compound, symmetry, system, method, remark, result
Ba₃CaTe₄, P2/c, "Te-site Se (Se_Te) (next to 4 Ba and 2 Ca), 4.17% Se-doped", HSE12s+SOC, -, calculated widest gap in the density of states around EF 1.956 eV; calculated energy gap between occupied and unoccupied states 1.956 eV
Hf₆CoSe₂, P31m, "Se-site Br (Br_Se), 1-in-6 replacement", DFT-r2SCAN, -, ΔE_sub 2.39 eV
Sc₂Cu₂Bi, P4/mbm, "neutral interstitial N atom (Nᵢ), 30-atom supercell", DFT-r2SCAN, -, DOS near EF (about ±0.4 eV) 0.466 states/eV per atom
IrCo₈, I4/mmm, -, MACE-MPA-0 (machine-learned potential), -, elastic stiffness c44 147.5 GPa; ν (Hill average) 0.271; aggregate compressional wave velocity VP 5.776 km/s; polycrystalline transverse sound velocity 3.237 km/s; elastic-constant Debye temperature TD 476.1 K
VPt₃Zn₂, -, "film, in (110) orientation,, approximately 8 Å in thickness, {110}-oriented in the parent tetragonal frame, palladium in place of the outermost platinum", DFT-r2SCAN, -, electron work function 4.55 eV
Sr₂Pb, Pnma, "(001)-oriented surface, t_film = 15.1 Å", HISS+SOC, -, E_vac − E_VBM 2.61 eV
Mg₂Sc₂Ag₃Zn, P-4m2, -, PET-MAD-S 1.6 (machine-learned potential), -, ΔHf -0.28 eV per atom
BeZnTe2, Pmc21, -, DFT-HSE06, -, ΔHf -0.54 eV per atom
germanium phosphide, R-3m, -, DFT-r2SCAN, -, DOS near EF (about ±0.2 eV) 0.032 states/eV per atom
Pd4CuSn, C2/m, "(100) surface, 9.0 Å film", DFT-HSE06, -, calculated energy band gap 0.00 eV
Sc₃AlO, Pmmm, -, DFT-r2SCAN, -, bulk modulus 98 GPa
In₃AlAs₄, Amm2, "neutral In-on-Al antisite (In_Al), 32-atom supercell", evGW@r2SCAN, -, calculated widest gap in the density of states around EF 0.705 eV; calculated energy gap between occupied and unoccupied states 0.705 eV
AlSiP₃, Pnma, "(001)-oriented surface, t_film = 9.1 Å", revTPSS, -, E_vac − E_VBM 5.22 eV
ferroelectric potassium dihydrogen phosphate, -, "P-site Si (Si_P), 1-in-4 replacement", r2SCAN+rVV10, -, M_tot per cell 1 μ_B; largest single-site spin moment (m_max) 0.406 μ_B
CaZnSi, P6₃/mmc, "neutral Zn-on-Ca antisite (Zn_Ca), 24-atom supercell", HSEsol, "doubtful: the average over energy may be far from the value at the Fermi level itself, and can even change the other way", DOS near EF (about ±0.4 eV) 0.135 states/eV per atom
Sn₂Ge₃C, Imm2, -, DFT-PBEsol, -, atomic volume 21.9 Å³ per atom
TiRu₅Al₄, P4/mmm, -, DFT-r2SCAN, -, DOS near EF (about ±0.4 eV) 0.635 states/eV per atom
V2W, Fd-3m, "Fe substituting for W, 25% Fe", DFT-HSE06, -, DOS near EF (about ±0.4 eV) 0.439 states/eV per atom; spin polarisation of the electronic states near the Fermi level 38.42 %; M_tot per cell 3.967 μ_B; largest single-site spin moment (m_max) 3.558 μ_B
V11Mo, Immm, "neutral V vacancy (site 4 of 5), 24-atom cell", HSEsol, -, DOS near EF (about ±0.4 eV) 1.079 states/eV per atom
Ru5Ni, R32, "(10-10) surface, 8.0 Å film", DFT-r2SCAN, -, ⟨dNN⟩ 2.520 angstrom; film thickness measured between the outermost atomic centers 6.495 angstrom; shortest interatomic distance d_min 2.467 angstrom
Hg2Zn3Te5, Cm, "(010) surface, 6.6 Å film", DFT-HSE06, -, ⟨dNN⟩ 2.650 angstrom; film thickness measured between the outermost atomic centers 4.993 angstrom; shortest interatomic distance d_min 2.596 angstrom
Ta₂RuFe₃, P6₃/mmc, -, DFT-PBEsol, -, net magnetization 0.17 μB per atom
Ba₃Hf₂BiO₉, P-3, "Ba-site Eu (Eu_Ba) (site 2 of 2), 1-in-9 replacement", DFT-HSE06, doubtful: it includes the strain energy of another functional's geometry, ΔE_sub -0.23 eV
V5S8, C2/m, "In substituting for V (site 3 of 3), 1 in 10", DFT-PBEsol, "doubtful: the cells may be in different spin or electronic states, so their differences needn't come from the stated change", DOS near EF (about ±0.4 eV) 0.656 states/eV per atom
Na₂Mn₃Cl₈, R-3m, "Cl-site I (I_Cl) (3-fold site), 1-in-16 replacement", DFT-HSE06, -, calculated widest gap in the density of states around EF 4.333 eV; calculated energy gap between occupied and unoccupied states 4.333 eV; M_tot per cell 30 μ_B; largest single-site spin moment (m_max) 4.584 μ_B
WRuO₄, Cmmm, "(010)-oriented surface, t_film = 10.3 Å", DFT-r2SCAN, -, ⟨dNN⟩ 1.943 angstrom; film thickness measured between the outermost atomic centers 9.488 angstrom; shortest interatomic distance d_min 1.918 angstrom
Mn2Fe4Ni, Imm2, -, DFT-PBEsol, doubtful: it relaxed to a cell whose proportions differ from the given one's by over 8%, DOS near EF (about ±0.4 eV) 1.254 states/eV per atom; spin polarisation of the electronic states near the Fermi level -0.04 %; largest single-site spin moment (m_max) 1.656 μ_B
VMo₃, Immm, "(010)-oriented surface, t_film = 4.4 Å", DFT-r2SCAN, -, DOS near EF (about ±0.2 eV) 1.279 states/eV per atom
Ti₂W₄CN₅, P3m1, "neutral W monovacancy (V_W) (site 3 of 4), 48-atom supercell", DFT-PBEsol, -, DOS near EF (about ±0.4 eV) 0.435 states/eV per atom
RbCl, R3m, "S substituting for Cl (site 2 of 2), 12.5% S", DFT-r2SCAN, "doubtful: differences from other cells or methods may come from unequal k-meshes, smearings or other settings", largest single-site spin moment (m_max) 0.866 μ_B
Hf₄ZrSe₈Te₂, Cm, "two-dimensional crystal, 1-layer", HSE03, doubtful: this k-mesh is coarse for a metal, conduction band minimum below the vacuum level 4.91 eV
PtCu₆Zn, P4/mmm, "neutral Cu monovacancy (V_Cu) (site 1 of 2), 32-atom supercell", DFT-r2SCAN, -, DOS near EF (about ±0.4 eV) 0.276 states/eV per atom